First-principles data

| compound | space group | case | theory | remark | result |
|---|---|---|---|---|---|
| Sc$_{3}$BC$_{3}$ | No. 123 | (110)-oriented surface, 4.7 Å film | HSE06 | - | calculated smallest direct gap 0.523 eV |
| TaMo$_{8}$ | No. 139 | tungsten at the molybdenum position (next to 6 Mo and 2 Ta), 1 in 24 | r2SCAN+SOC | - | substitution energy 0.06 eV |
| CaGa$_{2}$Al | No. 62 | neutral gallium-on-aluminum antisite, 32-atom cell | HSE06 | - | density of states within about 0.4 eV of the Fermi level 0.254 states/eV per atom |
| Zr$_{6}$CoAs$_{2}$ | No. 157 | neutral interstitial boron atom, 27-atom cell | HSE06 | - | density of states within about 0.4 eV of the Fermi level 0.489 states/eV per atom |
| HfTiGe | P31m | neutral Ge vacancy (next to 6 Hf and 3 Ti), 27-atom cell | SCAN+rVV10 | - | density of states within about 0.4 eV of the Fermi level 0.694 states/eV per atom |
| Au$_{4}$In$_{5}$Sn$_{3}$ | No. 42 | neutral missing gold atom, 24-atom cell | PBEsol+D3(BJ) | doubtful | density of states within about 0.4 eV of the Fermi level 0.368 states/eV per atom |
| ZrTi2Nb2N5 | I4mm | (110) surface, 4.4 Å film | HSEsol | - | calculated band gap 0.00 eV |
| CoNiSi | Pnma | (110) surface, 5.9 Å film | HSE03 | - | calculated band gap 0.00 eV |